Simulation summary

Compound, Space group, System, Method, Theoretical lowest direct band-gap energy E_dir [eV]
(110)-oriented OsRuTe4 surface, P2/m, t_film = 12.8 Å, HSE, 1.117